Calculated properties

* Nb-Pd compound Nb9Pd [R-3m]: rev-vdW-DF2 total magnetic moment per atom 0.0 μB/atom
* TlNbOF4 [Pmna]: r2SCAN+rVV10 mass density 5.90 g/cm3, energy relative to competing phases -7 meV per atom, cohesive energy 5.19 eV per atom
* thallium antimony telluride (TlSbTe2) [P63/mmc]: r²SCAN total magnetic moment per atom 0.0 μB/atom
* Nb2In7C [R-3m]: r²SCAN mass density 7.46 g/cm3, cohesive energy 3.92 eV per atom, Fermi-level density of states 0.47 per eV per atom
* CrBe2 [P63/mmc]: r²SCAN maximum zone-center phonon frequency without the nonanalytic correction 797 1/cm, minimum optical vibrational frequency 215 1/cm, rms vibrational wavenumber 476 1/cm
* RbHClF [Cm]: G₀W₀@r2SCAN lowest direct E_g^QP (G0W0 from r2SCAN) 9.06 eV, difference between the direct and fundamental band gaps (G0W0 from r2SCAN) 0.04 eV
* Sc-Ru-Be compound Sc2RuBe [P4/mmm]: phonons alone in r2SCAN, at 300 K electron λ_mfp (300 K, r2SCAN) 6.9 nm
* Rb2Zn3GaP4 (rubidium zinc gallium phosphide) [C222]: r²SCAN theoretical band-gap energy 0.0 eV